DFT results

crystal & symmetry & case & method & remark & result \\
\hline
C4H6AgN3 & I-42d, tetragonal & silicon replacing nitrogen, site 16e at 0.12 0.72 0.23 & r2SCAN+rVV10 with HSE06 band edges & - & (0/+) thermodynamic transition level above the valence band edge 0.35 eV; (0/+) thermodynamic transition level below the conduction band edge 3.92 eV; (-/0) thermodynamic transition level above the valence band edge 2.00 eV; (-/0) thermodynamic transition level below the conduction band edge 2.28 eV \\
Sr2RhF7 & P21/c & (102) surface, ending in F over 4 F and SrRh, from the bulk band edges & DFT-HSE06 & - & electron affinity 3.68 eV \\
Pt$_{8}$In$_{2}$As(001) slab & P4/mmm & top layer a half layer of As, then 2 Pt & DFT-r2SCAN & - & direction-averaged surface stress (tensile positive) 1.5 N/m \\
HfZr$_{2}$C$_{3}$(10-1) slab & C2/m & top layer HfZr$_{2}$C$_{3}$, then HfZr$_{2}$C$_{3}$ & DFT-r2SCAN & - & E$_{surf}$ 1.77 J m-2 \\
GaNH$_{2}$ & P3m1 & - & r2SCAN+rVV10 & - & bulk interlayer spacing 4.64 Å; min. interlayer contact length 2.31 Å \\
YZnGa(10-10) slab & P6$_{3}$/mmc & top layer a half layer of Y, then ZnGa & DFT-r2SCAN & - & work function φ 2.70 eV \\
AgCu$_{2}$TaSe$_{4}$(001) slab & P-42m & top layer a half layer of Ag, then 2 Se & r2SCAN+rVV10 & - & theoretical E$_{g}$,surf 1.41 eV \\
Sr$_{2}$ZnRuO$_{6}$(001) slab & C2/m & top layer Zn, then O and, on the other side, top layer O, then Sr & DFT-r2SCAN & - & avg. surface energy γ$_{s}$ 1.10 J m-2; half the trace of the mean surface stress tensor (tensile positive) -0.3 N/m \\
P$_{2}$TeS$_{6}$ & R3 & electron self-trapping & r2SCAN+rVV10 & - & E$_{trap}$ 0.56 eV; level depth from the CBM (E$_{CBM}$ − E) 1.29 eV; lattice distortion energy 0.73 eV \\
Na$_{2}$Ga$_{2}$GeO$_{6}$ & C2/m & oxygen-site vacancy (VO), on the 8j site with fractional coordinates 0.22, 0.16, 0.69 & r2SCAN with HSE06 band edges & further charges may be stable & photoluminescence linewidth at room temperature for recombination of a valence-band hole with the defect in charge state +1 0.72 eV \\
baddeleyite-type hafnium(IV) oxide & - & hydrogen–carbon complex ($\mathrm{H_{i}}$–$\mathrm{C_{O}}$) & DFT-HSE06 & - & complex binding energy (E$_{F}$ = E$_{v}$ + E$_{g}$/2, positive = bound) 1.56 eV; complex binding energy (n-type limit, E$_{F}$ = E$_{c}$, positive = bound) -0.19 eV; complex binding energy (neutral defects, positive = bound) 4.14 eV \\
MgBeS$_{2}$ & I-42d & fluorine at the sulfur position (FS), at the chemical potential limit most favorable to the defect & r2SCAN with HSE06 band edges & - & ΔE$_{f}$(q = +1) with the Fermi energy at the VBM -1.42 eV; ΔE$_{f}$(q = -1) with the Fermi energy at the VBM 6.17 eV \\
Sr$_{4}$RhO$_{6}$(02-21) slab & R-3c & top layer O (out of Sr$_{2}$O$_{2}$), then Sr$_{2}$Rh, from the bulk band edges & DFT-HSE06 & - & ionisation energy 4.29 eV \\
NbSe$_{2}$I$_{2}$ & C2/m & - & r2SCAN+rVV10 & - & V/N 30.3 Å3/atom \\
BaMg$_{2}$P$_{2}$(001) slab & I4/mmm & top layer a half layer of Ba, then P, from the bulk band edges & DFT-HSE06 & - & ionisation energy 2.09 eV \\
Ge$_{4}$Se$_{3}$S & P-1 & selenium-site vacancy (VSe), 2i site at (0.3, 0.3, 0.35) & r2SCAN+rVV10 with HSE06 band edges & further charges may be stable & zero-phonon line for electron capture in charge state +2 0.80 eV; lattice reorganization energy λ (e⁻ capture, initial q = +2) 0.32 eV; mean energy of the phonons coupled to electron capture by a center of charge +2 9 meV; lower bound on the Huang–Rhys factor S for electron capture in charge state +2 34.0; classical ΔE$_{b}$ for nonradiative electron capture at charge +2 0.19 eV; PL band maximum ħω_max for radiative capture of a CBM electron in charge state +2 0.49 eV \\